compound, space group, case, functional, greatest distance moved by any host atom [Å]
Ga₇AlN₆P₂, "Pm, No. 6", "neutral interstitial O atom, 32-atom supercell", r2SCAN meta-GGA, 0.498
CsK2CdF5, Immm, "neutral K interstitial, 36-atom cell", r2SCAN meta-GGA, 1.308
Sc₄ZrO, "P1̄, No. 2", "neutral interstitial He atom, 36-atom supercell", r2SCAN meta-GGA, 0.144
YScCu, P31m, "neutral Sc vacancy, 27-atom cell", r2SCAN meta-GGA, 0.175
Y₃GeTe₂, "P3̄m1, No. 164", "neutral interstitial B atom, 24-atom supercell", r2SCAN meta-GGA, 0.723
BaZnAl3, I4mm, "neutral Al interstitial, 45-atom cell", r2SCAN meta-GGA, 1.988
Ca₂RhIn₃, "P6₃/mmc, No. 194", "neutral interstitial In, 36-atom supercell", r2SCAN meta-GGA, 2.656
Li₃LuBr₆, "C2, No. 5", "neutral interstitial O atom, 50-atom supercell", r2SCAN meta-GGA, 0.915
MgPt₂Ga, "P6₃/mmc, No. 194", "neutral interstitial Pt, 32-atom supercell", r2SCAN meta-GGA, 0.410
Ga3B5N4As4, Cm, "neutral Ga-on-As antisite (site 4 of 4), 32-atom cell", r2SCAN meta-GGA, 0.475
Zr6Pb2O, P4/mnc, "neutral Zr vacancy (site 1 of 2), 36-atom cell", r2SCAN meta-GGA, 0.070
CuInAl₄O₈, "F4̄3m, No. 216", "neutral interstitial F atom, 28-atom supercell", r2SCAN meta-GGA, 1.054
CoCu₃In₆, "P3m1, No. 156", "neutral interstitial Co, 30-atom supercell", r2SCAN meta-GGA, 0.167
MnGaAl, "P4₂/mmc, No. 131", "neutral interstitial H atom, 24-atom supercell", r2SCAN meta-GGA, 0.162
VB, Pnma, "neutral B vacancy, 32-atom cell", r2SCAN meta-GGA, 0.056
Cd₆S₅Se, "Pmmm, No. 47", "neutral interstitial Cd, 24-atom supercell", r2SCAN meta-GGA, 0.506